Calculated properties

monoclinic Zn<sub>3</sub>Mg<sub>3</sub>S<sub>5</sub>Se (space group Cm), neutral zinc vacancy (site 1 of 2), vs. pure elements, 36 atoms/cell
functional: PBEsol+D3
remark: doubtful: it includes the strain energy of another functional's geometry
formation energy: 4.40 eV

PtIr<sub>2</sub>Fe, (100) slab, around 8 angstroms thick, outermost iron swapped out for cobalt
functional: PBEsol
density of states within about 0.2 eV of the Fermi level: 1.373 states/eV per atom
spin polarisation near the Fermi level: -24.41 %
largest spin moment on one atom: 2.816 μB

tetragonal SnCu<sub>3</sub>Pt<sub>4</sub> (space group I4/mmm)
functional: HSEsol
density of states within about 0.4 eV of the Fermi level: 0.256 states/eV per atom

two-layer pseudowollastonite (CaSiO<sub>3</sub>), zinc at the silicon position (site 2 of 2), 1 of 6 replaced
functional: PBEsol
calculated widest gap near the Fermi level: 4.138 eV
calculated gap between filled and empty levels: 0.000 eV

monoclinic Al<sub>4</sub>CuCo<sub>3</sub> (space group P2/m), nickel at the copper position, 1 of 4 replaced
functional: PBEsol
density of states within about 0.4 eV of the Fermi level: 0.575 states/eV per atom

Hf2Se (space group P63/mmc), (10-10) surface, 11.8 Å film
functional: r2SCAN
mean distance to the nearest neighbour: 2.703 Å
distance between the film's outermost nuclei: 10.75 Å
shortest distance between two atoms: 2.632 Å

CrAu5 (space group Cmmm), Fe substituting for Cr, 1 in 4
functional: r2SCAN
lattice constant a: 4.151 Å
lattice constant b: 12.29 Å
lattice constant c: 4.028 Å
mean distance from the doped site to its 12 nearest neighbours: 2.862 Å
change in volume per atom: -0.464 %

ScRu2CoGa4 (space group R-3m), (11-20) surface, 8.5 Å film
functional: r2SCAN
work function: 4.49 eV

monoclinic W<sub>5</sub>V<sub>4</sub> (010) surface (space group C2/m), 6.5 Å thick film
functional: HSE06
calculated band gap: 0.00 eV

orthorhombic ScHfAs (space group Pmm2)
functional: TPSS
density of states within about 0.4 eV of the Fermi level: 0.710 states/eV per atom

HfPt3S8 (space group C2/m), sheet, 2 layers
functional: HSE06+D3
ionization potential: 6.74 eV

Cu2MnGeSe4 (space group Pmn21), neutral F interstitial, 32-atom cell, from the pure elements
functional: HSE06
remark: doubtful: it includes the strain energy of another functional's geometry
formation energy: -1.46 eV